1. rhombohedral Au2 Cu1 Sr1(10-10) surface (R-3m), 10.2 Å thin film: r2SCAN+SOC electronic density of states near the Fermi level (within about 0.2 eV) 0.322 states/eV per atom
2. tetragonal Ca1 Ge2 Ir1 Mn1 (I-4m2): DFT (LDA) electronic density of states near the Fermi level (within about 0.2 eV) 0.369 states/eV per atom, spin polarization near E_F -8.53 %, maximum atom-resolved spin moment 2.753 μ_B